Simulation summary

With hybrid DFT (HSE06), we obtain for a Ga dangling bond (backed by three N) with the Ga replaced by Si, near the interface of Si$_{3}$N$_{4}$ on the polar faces of GaN (0.6 Å into the GaN from interface 1, the Ga face, (0001), of GaN against Si3N4) (remark: one site in one model) a nearest-neighbor distance of the Si atom, to N, charge state 0 of 1.882 Å and an IAO partial charge on Si (charge state 0) of 0.67 e.